According to GGA-PBE, MoRu (space group P-6m2) has a N(E) within ~0.2 eV of E_F of 0.934 states/eV per atom and an average Fermi velocity of 4.880 10⁵ m/s.
At the GGA-PBEsol level, NbHfBa₂O₆ (space group P4/mmm) shows a N(E) within ~0.2 eV of E_F of 0.232 states/eV per atom, a polycrystalline shear modulus in the Voigt-Reuss-Hill approximation of 101.4 GPa, a polycrystalline Young's modulus (Hill) of 255.9 GPa, an elastic modulus C11 of 355.8 GPa, an elastic modulus C12 of 90.87 GPa and an elastic modulus C13 of 94.79 GPa.
According to vdW-DF-C09, TiLaO₂Se (space group P4/mmm) has a N(E) within ~0.2 eV of E_F of 0.387 states/eV per atom.
According to LAK, NbZrPb₂O₆ (space group P4/mmm) has a N(E) within ~0.2 eV of E_F of 0.457 states/eV per atom.
At the GGA-PBE level, CrHfN (space group Cmmm) shows a N(E) within ~0.2 eV of E_F of 0.821 states/eV per atom, a spin polarisation of the electronic states near the Fermi level of 10.01 % and a largest local spin magnetic moment μ_spin of 0.787 Bohr magnetons.
According to LDA (VWN), B20 NiSi (ε_[110] = +1.5%, uniaxial) has a N(E) within ~0.2 eV of E_F of 0.343 states/eV per atom.
At the GGA-PBEsol level, PtCo₃Si₄ (space group R3) (at 4 gigapascals) shows a N(E) within ~0.2 eV of E_F of 0.420 states/eV per atom.
At the GGA-PBEsol level, Ni₃PdGeSi₃ (space group Pm) shows a N(E) within ~0.2 eV of E_F of 0.265 states/eV per atom.
At the rev-vdW-DF2 level, hexagonal close-packed Al shows a N(E) within ~0.2 eV of E_F of 0.429 states/eV per atom and an average Fermi velocity of 14.82 10⁵ m/s.
At the LDA level, Ti₃TaC₄ (space group P4̄3m) shows a N(E) within ~0.2 eV of E_F of 0.374 states/eV per atom.
According to LDA, Al₂Au₂PdSb (space group P4̄m2) has a N(E) within ~0.2 eV of E_F of 0.312 states/eV per atom.
At the WC level, hcp Cd (space group P6₃/mmc) (at 2 gigapascals) shows a N(E) within ~0.2 eV of E_F of 0.204 states/eV per atom, an average Fermi velocity of 14.41 10⁵ m/s, a ħω_p (directional average) of 8.151 eV, an ω_p (basal plane) of 7.724 eV, a free-carrier plasma energy in the c direction of 8.943 eV and a direction-averaged resistivity scaling figure of merit (ρ_0λ) of 11.74 10⁻¹⁶ Ω m².